First-principles data

PBE+U run on Na4Fe3ZnF12 in Im-3m, #229 finished: lattice parameter a = 8.211 angstrom
MACE-MPA-0 (machine-learned potential) run on Zn2SnGeO6 in R3, #146 finished: bulk modulus B = 148 GPa